CH<sub>3</sub>–Si(111) with 100% coverage of the atop sites, Cl atom (in ClF, which has no bond to the surface; bonded to F) of reacted ClF3 (split into ClF (with no bond to the surface), CH3F (with CH3 from the slab, with no bond to the surface) and F (on Si)), θ = 0.87 nm⁻² by HSE06 ΔSCF on r²SCAN+rVV10 geometries (remark: other products may be lower; less sure, as electrons probably drifted into a level that the hole pulls down; a charge-transfer final state, so the main line may lie higher) → BE(Cl 2p3/2) relative to E<sub>vac</sub> of the surface prior to adsorption (single-line experimental calibration) 204.15 eV